Computed values

reactant complex for gas-phase abstraction from Ta(CH3)3Cl2 by CF3 to give Ta(CH2)(CH3)2Cl2 and CHF3, calculated as a doublet; ωB97X-D3(BJ); scissile C–H bond distance 1.10 Å; Mayer bond order (MBO) of the C–H bond cleaved during the reaction 0.94; C-H bond distance (bond that forms during the reaction) 3.06 Å; MBO of the C–H bond that forms in the reaction 0.00
single Hf adatom at a square-microfacet (A-type) step on the Pd(111) surface; r²SCAN+rVV10 (remark: this method missed its lab check on metal adatoms; the adatom is metastable, as it's lower once it enters or rearranges the surface; the slab's magnetism may be an artefact); E_ads(step foot) relative to the gas-phase atom (negative = exothermic) -9.110 eV